First-principles data

[r²SCAN] Ir₃RuNa₄Ge₄ (P4̄2m): volume = 20 Å³/atom
[r²SCAN] ZnBe₂Ba₃Si₃ (P6̄2m): density = 4.27 g/cm³, energy above competing phases = 79 meV/atom, cohesive energy = 3.56 eV/atom, states at Fermi level = 0.21 per eV per atom
[RPBE] Ta₁₄CsSi₁₄N₃₅ (P3), (0001) slab: adsorption energy of O by RPBE = -0.53 eV
[r²SCAN] WTaHf₃Si₃N (P6̄c2), (112̄1) slab: surface energy = 2.4 J/m2
[HSE06+D3] LaBiO4 (P2/c): formation energy = -2.1 eV/atom
[r²SCAN] WMg₃O₆ (P2₁/c): depth of the self-trapped electron's level = 1.67 eV, electron self-trapping energy = 0.64 eV
[r2SCAN+U] WCo₃Ac₄O₁₂ (P2₁/c): net magnetic moment = 0.0 μB/atom
[r2SCAN+U+rVV10] CrNiO₄ (Cmcm): shear modulus = 56 GPa, Young's modulus = 138 GPa